First-principles data

Compound  Symmetry  Case  Functional  Result
Mg2LaTaO6  C2/m  -  MACE-MPA-0 (machine-learned potential)  V/N 14 Å³ per atom
hexagonal Mg3Y3Au2Cu intermetallic  P-62m, No. 189  ε_biax = -2.4% in the (11-20) plane  PET-OMat-S (machine-learned potential)  V/N 22 Å³ per atom
CaNiSi2  Cmcm  -  DFT-PBEsol  formation energy per atom -0.7 eV per atom
monoclinic RbZn2Br5 (rubidium zinc bromide)  C2, No. 5  -  PET-MAD-S 1.6 (machine-learned potential)  V/N 33 Å³ per atom